First-principles data

1. Ba$_{7}$Br$_{48}$Ca$_{16}$Hg (space group Cm): r²SCAN0 ΔH$_{f}$ -2.37 eV per atom
2. Cu$_{2}$Ni$_{9}$Ru (space group P-3m1): r2SCAN G 96 GPa, tensile modulus 250 GPa
3. P$_{4}$Si$_{2}$W (space group R3m): r2SCAN ρ 4.51 g cm⁻³, E$_{compound}$ − E$_{competing}$ phases -20 meV per atom, energy of cohesion 4.71 eV per atom
4. Ni9SiTe2 (space group P-4m2): r2SCAN ΔH$_{f}$ -0.17 eV per atom